PET-OMAD-S (machine-learned potential) gives GaIn3As2P2 in #25 a direction-averaged lattice contribution to the thermal conductivity at 300 K of 18.41 W/m·K and an average κL at 300 K (isotopically pure) of 18.47 W/m·K.
PET-OMat-S (machine-learned potential) predicts that Al2In2As3P in #25 has a direction-averaged lattice contribution to the thermal conductivity at 300 K of 17.61 W/m·K and an average κL at 300 K (isotopically pure) of 17.64 W/m·K.